Computed values

- NaCm(SeO₄)₂ (space group P1̄): DFT (r2SCAN) Cm 6d orbital occupancy per atom 1.1, ε_6d − E_VBM (Cm, occupied states) -3.56 eV, Cm 5f orbital occupancy per atom 7.1, ε_5f − E_VBM (Cm, occupied states) -0.53 eV, occupation n_4p per Se atom 1.4, occupied Se 4p band center relative to the valence band maximum -5.63 eV
- Cs3TlV2O8 (space group P-3m1): r²SCAN shifted to the HSE06 gap lowest photon energy with direct absorption coefficient α_dir ≥ 1 μm⁻¹ 4.06 eV, calculated E_onset − Eg 0.09 eV, lowest photon energy with direct absorption coefficient α_dir ≥ 10 μm⁻¹ 5.05 eV, direct-transition absorption coefficient α(589 nm) 0.00 per μm, ideal solar cell efficiency for a 0.5 μm thick absorber with direct absorption only 0.0 %
- V4RuRh4 (space group I4/mmm): DFT (r2SCAN) net magnetic moment μ 0.0 μ_B/atom
- Ba₂LaO₆Pa (space group P2₁/c): r²SCAN shifted to the HSE06 gap long-wavelength refractive index 1.93, optical dielectric constant 3.73, refractive index at a wavelength of 589 nm 1.96, optical anisotropy Δn in the long-wavelength limit 0.018, Δn(589 nm) 0.019, Abbe coefficient 44